First-principles data

Calculations on Al3P2As (No. 8) with DFT (LDA) yield a computed lowest direct bandgap of 1.494 eV. With B3LYP, we obtain for selenium oxydifluoride (No. 1) (under 1 GPa) a computed lowest direct bandgap of 5.573 eV. Calculations on AlSiP (No. 156) (ε_[0001] = -3%, uniaxial) with HLE17 yield a computed lowest direct bandgap of 2.289 eV. With vdW-DF2, we obtain for CsKRb2Mg4Bi4 (No. 107) a computed lowest direct bandgap of 0.230 eV. With GW (G0W0 from PBE), we obtain for indium(III) oxide (No. 60) a computed lowest direct bandgap of 1.873 eV. When In2O3 (cubic bixbyite, Ia-3) is measured, the optical gap is 3.75 eV. Calculations on Mg3Ga2O6 (No. 160) with DFT-HSE06 yield a computed lowest direct bandgap of 4.386 eV. With r²SCAN+D3(BJ), we obtain for α-Bi2SeO5 (Aem2) a computed lowest direct bandgap of 3.395 eV. Calculations on MgCd3S4 (P-43m) with AM05 yield a computed lowest direct bandgap of 1.619 eV.